DFT results

AgTeO3 (space group P2_1/c, #14); r2SCAN; electron effective mass at 6° from the a axis: 1.8 mₑ; electron effective mass in a direction tilted 6 degrees from the perpendicular to the ab plane: 2.6 mₑ; conduction-band effective mass along b: 2.8 mₑ
Mg2Co3Ga (space group P6_3/mmc, #194); r2SCAN; plasma frequency: 3.02 eV; rms electron group velocity at EF: 3.91 ×10⁵ m/s; ρλ: 26.1 ×10⁻¹⁶ Ω m²; minimum plasma energy ħω_p: 2.86 eV; Drude plasma energy (maximum over directions): 3.09 eV; ρ0λ along the best axis: 24.1 ×10⁻¹⁶ Ω m²
Ba3CaAu4 (space group P4/mmm); r2SCAN; plasma frequency: 4.25 eV; rms electron group velocity at EF: 5.31 ×10⁵ m/s; ρλ: 15.7 ×10⁻¹⁶ Ω m²; minimum plasma energy ħω_p: 4.24 eV; Drude plasma energy (maximum over directions): 4.25 eV; ρ0λ along the best axis: 15.1 ×10⁻¹⁶ Ω m²
ZnFeSnO4 (space group P4_122, #91); r²SCAN+U; formation energy relative to the convex hull: 0.0 meV atom⁻¹; mass per unit volume: 6.14 g/cm3; formation energy with SOC: -1.747 eV atom⁻¹
LaYO2I2 (space group P4mm); r²SCAN shifted to the HSE06 gap with spin–orbit coupling; RI at 589 nm (polarization ⊥ c): 2.19; RI at 589 nm (along c): 2.09
Rb2TeF8 (space group Imm2, #44); r²SCAN shifted to the HSE06 gap; direct absorption edge (α = 1 μm⁻¹): 5.92 eV; calculated onset–gap separation (E_onset − E_gap): 0.73 eV; direct absorption edge (α = 10 μm⁻¹): 6.23 eV; direct absorption coefficient at 589 nm: 0.00 per μm; limiting efficiency of a 0.5-micrometre-thick solar cell based on the direct absorption spectrum: 0.0 %
SrMg2PtSn (space group I4mm, #107); r2SCAN; plasma frequency: 4.68 eV; rms electron group velocity at EF: 6.41 ×10⁵ m/s; ρλ: 15.8 ×10⁻¹⁶ Ω m²; minimum plasma energy ħω_p: 3.88 eV; Drude plasma energy (maximum over directions): 5.97 eV; ρ0λ along the best axis: 10.9 ×10⁻¹⁶ Ω m²
HfPoS (space group P3m1); r²SCAN+rVV10; absorptive part of the interband relative permittivity at 3 eV: 6.3; absorptive part of the interband relative permittivity at 5 eV: 7.6
V2Fe3Ru3 (space group R3m, #160); r2SCAN; calculated E_gap: 0.00 eV
V4OF11 (space group P1, #1); r²SCAN+U; stiffness coefficient c45: 1.4 GPa; stiffness coefficient c46: 0.6 GPa; stiffness coefficient c56: 7.5 GPa
LiTa2H6 (space group C2/m); r2SCAN; Ta 5d partial density of states at the Fermi level per eV per Ta atom: 1.15; H 1s partial density of states at the Fermi level per eV per H atom: 0.010
AcHF4 (space group Cmcm, #63); r²SCAN shifted to the HSE06 gap; direct absorption edge (α = 1 μm⁻¹): 9.37 eV; calculated onset–gap separation (E_onset − E_gap): 0.09 eV; direct absorption edge (α = 10 μm⁻¹): 10.77 eV; direct absorption coefficient at 589 nm: 0.00 per μm; limiting efficiency of a 0.5-micrometre-thick solar cell based on the direct absorption spectrum: 0.0 %
MgHfCo4 (space group F-43m, #216); r2SCAN; DOS at EF with SOC: 1.14 per eV per atom; E_coh (SOC): 4.54 eV atom⁻¹
Sr3Pt3Ga (space group C2/m, #12); r2SCAN; plasma frequency: 2.62 eV; rms electron group velocity at EF: 4.18 ×10⁵ m/s; ρλ: 33.0 ×10⁻¹⁶ Ω m²; minimum plasma energy ħω_p: 2.14 eV; Drude plasma energy (maximum over directions): 2.89 eV; ρ0λ along the best axis: 26.9 ×10⁻¹⁶ Ω m²
TlTcHBr6 (space group P1, #1); r²SCAN+rVV10; Néel temperature: 15 K; mean-field critical temperature: 23 K; Curie–Weiss temperature: -40 K; magnon energy bandwidth: 5.5 meV; maximum spin-wave velocity: 3.6 km/s; lowest spin-wave speed c_min: 1.5 km/s
CsMo(SO4)2 (space group P-3); HSE06; calculated E_gap: 3.95 eV
NaAgCdCl4 (space group Imma); r²SCAN+rVV10; energy offset between the first and second valence bands: 0.00 eV
LaCoAl6 (space group P4/mmm, #123); r2SCAN; absorptive part of the interband relative permittivity at 3 eV: 16; absorptive part of the interband relative permittivity at 5 eV: 8.4
Rb3U3Ge2O13 (space group P-62c, #190); r²SCAN+U; maximum spin moment within an atomic sphere: 0.91 μ_B; avg. spin splitting (VBM − 1 eV to VBM): 0.000 eV; average spin splitting in the lowest 1 eV of unoccupied states: 0.003 eV; energy of the lowest competing magnetic order relative to the lowest altermagnetic order: 0.0 meV per magnetic atom
Y2Mn4Al3C3 (space group C2/c, #15); r2SCAN; Mn–C nearest-neighbor distance: 1.96 Å; Y–C nearest-neighbor distance: 2.41 Å; shortest Al–Al bond length: 2.68 Å
LaPtH5 (space group C2/c, #15); r2SCAN; per-atom electron population of the occupied La(5d) states: 1.8; barycentre of the filled part of the La 5d band referenced to the Fermi energy: -4.32 eV; per-atom electron population of the occupied La(4f) states: 0.2; barycentre of the filled part of the La 4f band referenced to the Fermi energy: -3.17 eV; per-atom electron population of the occupied Pt(5d) states: 8.8; barycentre of the filled part of the Pt 5d band referenced to the Fermi energy: -5.16 eV
Mg2ZnGa2 (space group Amm2); r2SCAN; R(450 nm): 80 %; R(550 nm): 80 %; R(633 nm): 79 %; R(650 nm): 79 %
Hf6CrSb2 (space group P-62m, #189); r2SCAN; Hf 5d partial density of states at the Fermi level per eV per Hf atom: 0.60; Cr 3d partial density of states at the Fermi level per eV per Cr atom: 0.63; Sb 5s partial density of states at the Fermi level per eV per Sb atom: 0.004; Sb 5p partial density of states at the Fermi level per eV per Sb atom: 0.070
CaNiAs (space group P-6m2, #187); r2SCAN; per-atom electron population of the occupied Ni(3d) states: 9.0; barycentre of the filled part of the Ni 3d band referenced to the Fermi energy: -1.59 eV; per-atom electron population of the occupied As(4s) states: 1.7; barycentre of the filled part of the As 4s band referenced to the Fermi energy: -11.21 eV; per-atom electron population of the occupied As(4p) states: 4.4; barycentre of the filled part of the As 4p band referenced to the Fermi energy: -3.22 eV